First-principles data

| Crystal | Symmetry | Case | experiment | Functional | Remark | Result |
|---|---|---|---|---|---|---|
| spinel Ni2GeO4 | - | - | ordered moment = 2.2 μB (cubic, for Ni, 4.2 K) | DD-RSH-CAM | - | calculated width of the largest electronic gap close to EF 4.595 eV; calculated highest occupied to lowest unoccupied eigenvalue gap 4.595 eV; maximum site-projected spin moment 1.835 Bohr magnetons |
| Ga3PdSc4 | P4/mmm | neutral Pd-on-Sc antisite defect (8-fold site), 32-site supercell | - | HSE03 | - | density of states within about 0.4 eV of the Fermi energy 0.468 states/eV per atom |
| SnCdPb2Te4 | P4mm | (110) face, 15.8 Å slab | - | PET-OMAD-S (machine-learned potential) | - | surface formation energy 0.2 J m-2 |
| cubic ZrCaF6 | Fm-3m | (110) face, 12.0 Å slab | - | r2SCAN+D3(BJ) | - | calculated direct band gap 6.382 eV |
| cubic CaSiO3 perovskite | Pm-3m | Sb substituting for Ca, 1 in 8 | - | PBEsol | doubtful: the cell's symmetry or starting geometry may have kept it from a lower structure | substitutional energy 8.7 eV |
| BeCdSi2P4 | I-4 | - | - | r2SCAN | - | single-crystal elastic constant C33 145.3 GPa; single-crystal elastic constant C44 71.50 GPa; Poisson's ratio (Hill) 0.243; vL (polycrystal) 7.073 km s⁻¹; shear sound speed (polycrystalline) 4.120 km s⁻¹; elastic Debye temperature θD 511.0 K |
| Sn4AsTe2S | P2/m | neutral vacancy on the Sn sublattice (next to 1 As, 2 S and 3 Te), 32-atom cell, μi = μi(pure element) | - | r2SCAN+rVV10 | - | energy of formation 0.6 eV |
| ordered Ge2.5Si4.5C | Cm | Pb-on-Si substitution (site 6 of 9), 1 of 27 replaced | - | r2SCAN | - | calculated highest occupied to lowest unoccupied eigenvalue gap 0.000 eV |
| ordered In0.5Ga0.5As | P-4m2 | - | - | r2SCAN | - | ΔHf -0.4 eV per atom |
| Zn7Cu2La3 | C2/m | - | - | LDA | - | calculated band gap 0.0 eV |
| Rh2O3(II)-type Al2O3 | - | Ir-on-Al substitution, 1 of 16 replaced | - | LDA | doubtful: it includes the strain energy of another functional's geometry | substitutional energy 7.4 eV |
| Y2Pd4CuGa3 | C222 | Li substituting for Pd (site 2 of 3), 1 in 12 | - | r2SCAN | - | substitutional energy 1.0 eV |